Computed values

According to RPBE, a single N_ad on clean NiSi(010) (standard Pnma setting, b shorter than a and c) (remark: not checked against measurements; the thin slab distorts; the surface is metastable, as it has a lower form) has a ΔE_ads from the free atom (negative = exothermic) of -5.403 eV.
At the r2SCAN+rVV10 level, a single W adatom on Ru(0001) with Pt in a quarter of its top layer (remark: this method missed its lab check on metal adatoms; the added element's arrangement is assumed) shows a ΔE_ads from the free atom (negative = exothermic) of -6.707 eV.